Computed values

| Crystal | Space group | Case | Theory | Remark | Result |
|---|---|---|---|---|---|
| W | Pm-3n | diffusion of interstitial Fe | optB86b-vdW on r2SCAN geometries | not checked against measurements; activation energies built on it missed their lab check | migration energy for three-dimensional diffusion 0.69 eV |
| V2AlC | P6_3/mmc | diffusion of interstitial Au | r2SCAN | not checked against measurements | activation energy for migration within the (001) plane 0.31 eV; upper bound on the migration barrier for three-dimensional diffusion 8.52 eV; dissolution energy of Au at the rate-limiting saddle point (reference: bulk gold) 3.38 eV |
| IrSi | Pnma | Rh diffusion by exchange with a vacancy, starting from Rh on Si's site and a vacancy of Si, whose lowest pair has Rh moved to Ir's site, axes b < a < c | RPBE on r2SCAN geometries | not checked against measurements; an upper bound; activation energies built on it missed their lab check | E_m along [010] 0.77 eV; upper bound on the migration barrier for three-dimensional diffusion 1.86 eV; highest saddle-point energy for solute jumps, relative to the most stable solute–vacancy pair 0.23 eV |
| Pd2Si | P-62m | diffusion of interstitial Al | RPBE on r2SCAN geometries | not checked against measurements; a lower path may be missing | E_m along [001] 3.08 eV; upper bound on the migration barrier for three-dimensional diffusion 3.32 eV; dissolution energy of Al at the rate-limiting saddle point (reference: bulk aluminum) 2.34 eV |
| Nb4N3 | I4/mmm | Mg diffusion by exchange with a vacancy, on Nb's site, paired with a vacancy of Nb | r2SCAN | not checked against measurements; activation energies built on it missed their lab check | activation energy for migration within the (001) plane 3.64 eV; upper bound on the migration barrier for three-dimensional diffusion 4.56 eV; highest saddle-point energy for solute jumps, relative to the most stable solute–vacancy pair 2.49 eV |
| diffusion of the pair of substitutional S and a vacancy on Sc sites along the Σ5 (210)[001] symmetric tilt grain boundary in L12 Al3Sc | - | - | PBEsol | not checked against measurements; a path might leave an antisite behind; a lower path may exist | E_m along [1-20] 2.01 eV |
| HfC | Fm-3m | Os migration by the vacancy mechanism, on Hf's site, paired with a vacancy of Hf | RPBE on r2SCAN geometries | not checked against measurements; a lower path may be missing; activation energies built on it missed their lab check | migration energy for three-dimensional diffusion 5.18 eV; highest saddle-point energy for solute jumps, relative to the most stable solute–vacancy pair 5.06 eV |
| NbB2 | P6/mmm | Rh migration by the interstitial mechanism | PBEsol on r2SCAN geometries | not checked against measurements | activation energy for migration within the (001) plane 3.46 eV; upper bound on the migration barrier for three-dimensional diffusion 3.65 eV; dissolution energy of Rh at the rate-limiting saddle point (reference: bulk rhodium) 9.62 eV; true interstitial energy above the ground-state configuration on a host lattice site 3.34 eV; migration barrier for purely interstitial diffusion, without occupying a host lattice site 0.17 eV |
| Ta2AlC | P63/mmc | Pd migration by the interstitial mechanism | RPBE on r2SCAN geometries | not checked against measurements | activation energy for migration within the (001) plane 0.58 eV; dissolution energy of Pd at the rate-limiting saddle point (reference: bulk palladium) 0.96 eV |
| NbSi2 | P6_222 | Cu diffusion by exchange with a vacancy, on Si's site, paired with a vacancy of Si | PBEsol on r2SCAN geometries | not checked against measurements; activation energies built on it missed their lab check | E_m along [001] 0.82 eV; upper bound on the migration barrier for three-dimensional diffusion 1.01 eV; highest saddle-point energy for solute jumps, relative to the most stable solute–vacancy pair 0.82 eV |
| diffusion of the N vacancy along the Σ3 (111)[1-10] symmetric tilt grain boundary in rock-salt TiN | - | - | r2SCAN | not checked against measurements | E_m along [1-10] 3.18 eV; E_m along [11-2] 3.18 eV; lowest-direction migration energy relative to bulk -0.60 eV; migration barrier in the easiest direction minus the bulk's, plus the segregation energy -0.68 eV |
| IrAl | Pm-3m | Ag diffusion by exchange with a vacancy, on Ir's site, paired with a vacancy of Ir | RPBE on r2SCAN geometries | not checked against measurements; an upper bound; activation energies built on it missed their lab check | migration energy for three-dimensional diffusion 4.20 eV; highest saddle-point energy for solute jumps, relative to the most stable solute–vacancy pair 2.46 eV |
| TiSi2 | Cmcm | Co diffusion by exchange with a vacancy, on Ti's site, paired with a vacancy of Ti, axes a < c < b | PBEsol on r2SCAN geometries | not checked against measurements; an upper bound; a lower path may be missing; activation energies built on it missed their lab check | E_m along [100] 4.12 eV; upper bound on the migration barrier within the (010) plane 4.29 eV; upper bound on the migration barrier for three-dimensional diffusion 6.02 eV; highest saddle-point energy for solute jumps, relative to the most stable solute–vacancy pair 2.44 eV |
| Re | P63/mmc | Mg migration by the vacancy mechanism, on Re's site, paired with a vacancy of Re | PBEsol on r2SCAN geometries | not checked against measurements | activation energy for migration within the (001) plane 1.76 eV; upper bound on the migration barrier for three-dimensional diffusion 1.92 eV; highest saddle-point energy for solute jumps, relative to the most stable solute–vacancy pair 0.82 eV; impurity–vacancy binding energy (positive if attractive) 0.26 eV |
| Ti2AlC | P63/mmc | Zn migration by the vacancy mechanism, on Al's site, paired with a vacancy of Al | PBEsol on r2SCAN geometries | not checked against measurements; activation energies built on it missed their lab check | activation energy for migration within the (001) plane 0.88 eV; highest saddle-point energy for solute jumps, relative to the most stable solute–vacancy pair 0.58 eV |
| TiSi | Pnma | Ag diffusion by exchange with a vacancy, on Si's site, paired with a vacancy of Si, axes b < c < a | PBEsol on r2SCAN geometries | not checked against measurements; an upper bound; activation energies built on it missed their lab check | E_m along [100] 2.89 eV; upper bound on the migration barrier for three-dimensional diffusion 2.97 eV; highest saddle-point energy for solute jumps, relative to the most stable solute–vacancy pair 2.48 eV |